Q: What does TASK on r2SCAN geometries give for MgZnO2 (Pmc21) with Zr on 6.25% of the Mg sites (1.3×10²¹ cm⁻³) (ordered alloy, periodic array of neutral dopants, at the undoped r2SCAN lattice, no spin-orbit coupling) (remark: not checked against measurements)?
A: The centroid of the second-lowest Zr d resonance in the conduction band, measured from the valence band maximum is 6.56 eV, the E − E<sub>V</sub> at the bottom of the second-lowest Zr d conduction-band level is 6.26 eV, the maximum energy of the second-lowest Zr d level within the conduction band above the VBM is 6.87 eV, the filling fraction of the second-lowest-lying Zr d state in the conduction band is 0.0 % and the share on Zr of the second-lowest Zr d level in the conduction band is 46 %.